DFT results

According to PBEsol, a (213) slab of tetragonal Y₃ZnIn₂ (No. 123) has a work function of 3.46 eV.
At the r2SCAN+rVV10 level, tetragonal MgBeTe₂ (No. 122) shows a volume of 27.4 Å³ per atom.
According to r2SCAN, LaThH4 (I41/amd) has a density of 7.25 g/cm³, an energy above competing phases of -6 meV/atom, a cohesive energy of 3.88 eV/atom and a states at Fermi level of 0.22 per eV per atom.
According to r2SCAN, V3Si2O8 (P21/c) (remark: the magnetic order is undecided) has a net moment of 0.54 μB per atom.
As measured, Fe2B (I4/mcm) has a density of 7.3 g/cm³ (298 K). According to r2SCAN, CuAl2-type Fe₂B has a density of 7.41 g/cm³, an energy above competing phases of -28 meV/atom, a cohesive energy of 5.42 eV/atom and a states at Fermi level of 0.51 per eV per atom.
At the PBEsol+DMFT at 600 K, paramagnetic level, rhombohedral CoMnO₃ (No. 148) shows a largest instantaneous local moment along one axis by DMFT of 3.14 μB, a paramagnet's largest lasting local moment along one axis by DMFT of 2.96 μB and a paramagnet's gap by DMFT of 2.2 eV.
According to HSE06, monoclinic Ba₃Fe₂O₆ (No. 14) has a largest atomic moment of 3.69 μB, a magnetisation of 0.00 T and a lead of parallel spins over the best other order of -106 meV per magnetic atom.
According to HSE06, cubic ordered ZnSe₀.₈₇₅S₀.₁₂₅ (No. 216) has a theoretical band gap of 2.53 eV.